First-principles data

(211)-oriented cubic KMoO₃ surface (space group Pm-3m) by r2SCAN+rVV10 => work function φ 3.64 eV
orthorhombic LaScSeS₂ (space group Pnma) by HSE06 => calculated band gap E_g 2.54 eV
hexagonal TiTa₂CN₂ (space group P6₃/mmc) by r²SCAN => bulk modulus B_0 328 GPa
trigonal CaFeTeO₆ (space group P312) by r2SCAN+U (remark: the magnetic order is undecided) => maximum local magnetic moment 3.39 Bohr magnetons, magnetic polarization J 0.41 T, energy by which FM order is favored over the best competing order 0.0 meV per magnetic atom
monoclinic La₂Gd₄O₉ (space group C2/m) by HSE06 => calculated minimum direct energy gap 5.24 eV
(100)-oriented cubic Ni₃InC surface (space group Pm-3m), sites: 1 by RPA, on RPBE's structures => E_ads(H) from the RPA -0.30 eV
monoclinic NaAgScInO₄ (space group P2₁/m) by DD-RSH-CAM with spin-orbit coupling => calculated band gap E_g 4.13 eV
monoclinic Hg₂Zn₂Se₃S (space group C2) by DD-r2SCANH with spin-orbit coupling => E_g^dir − E_g (DD-r2SCANH) 0.00 eV